Within r2SCAN, SrLa₈Ir₅ (C2/m, no. 12) is found to have a shear elastic modulus of 15 GPa and a Young's modulus of 40 GPa.
Within r2SCAN, CaAl₂Se₂S₂ (Cccm, no. 66) is found to have a shear elastic modulus of 22 GPa and a Young's modulus of 56 GPa.
Hf₂TaC₃ (P-3m1, no. 164) was studied in r2SCAN, where its shear elastic modulus equals 217 GPa and its Young's modulus equals 517 GPa.
Within r2SCAN+rVV10, tetragonal bismuth oxybromide (P4/nmm, no. 129) is found to have a shear elastic modulus of 28 GPa and a Young's modulus of 68 GPa.
Within r2SCAN, ordered CoGe₀.₀₆₂₅Si₀.₉₃₇₅ (Fm-3m, no. 225) is found to have a shear elastic modulus of 91 GPa and a Young's modulus of 239 GPa.
Within r2SCAN, CeFe₂Al₁₀ (Cmcm, no. 63) is found to have a shear elastic modulus of 80 GPa and a Young's modulus of 188 GPa.
HfIr (P2₁/m, no. 11) was studied in r2SCAN, where its shear elastic modulus equals 62 GPa and its Young's modulus equals 169 GPa.
ThIrGa (P-62m, no. 189) was studied in r2SCAN, where its shear elastic modulus equals 49 GPa and its Young's modulus equals 131 GPa.
Ra₃Sb₂O₈ (R-3m, no. 166) was studied in r2SCAN, where its shear elastic modulus equals 29 GPa and its Young's modulus equals 75 GPa.
Within r2SCAN, MgPd6Pb (P4/mmm) is found to have a shear elastic modulus of 40 GPa and a Young's modulus of 109 GPa.
Zr₆AlAs₂ (P-62m, no. 189) was studied in r2SCAN, where its shear elastic modulus equals 67 GPa and its Young's modulus equals 170 GPa.
Within r2SCAN+rVV10, diphosphorus trisulfide (P2₁/c, no. 14) is found to have a shear elastic modulus of 13 GPa and a Young's modulus of 31 GPa.
Within r2SCAN, DyPtAl (Pnma, no. 62) is found to have a shear elastic modulus of 40 GPa and a Young's modulus of 108 GPa.
Within r2SCAN, Fe2Co3Ga (P-3m1) is found to have a shear elastic modulus of 112 GPa and a Young's modulus of 285 GPa.
Cu₄CdSi₂S₇ (Cc, no. 9) was studied in r2SCAN, where its shear elastic modulus equals 33 GPa and its Young's modulus equals 88 GPa.
Within r2SCAN, ErZr₂Sn (Cmcm, no. 63) is found to have a shear elastic modulus of 48 GPa and a Young's modulus of 120 GPa.